Within r2SCAN molecular dynamics, the recoil ejection of Br from the surface of initially bare Al(110), then modified (added Br: 2.2 per nm²) (kick along the outward normal to the Br atom, which has 1 Br-Al bond to the surface and is outermost, 0.90 nm² cell at 0 K, one trajectory after a recoil of 3.346 eV, the departing fragment being the kicked atoms with any ligands that hung on them, less any that have broken away) is found to have a drag-back force on the escaping fragment at 290.59 fs of 1.97 eV/Å.

An unsupported (10$\bar{1}$0) film with a thickness of 1.91 nm, made of hexagonal rhenium (Re) (P6$_3$/mmc, hexagonal) (16 atomic layers, both faces Re-terminated and cut 0.80 Å above the next layer, 300 K, current along [0001]) was studied in PBEsol + non-self-consistent spin-orbit coupling on rescaled r2SCAN geometries (remark: not checked against measurements), where its width-normalized ballistic conductance equals 19.6 G₀/nm, its G$_{ballistic}$/A equals 0.796 ×10¹⁵ S/m², its ballistic conductance per unit area relative to bulk equals 0.800 and its relative conductivity σ/σ$_{bulk}$ (constant-τ approximation, same τ for both) equals 0.491.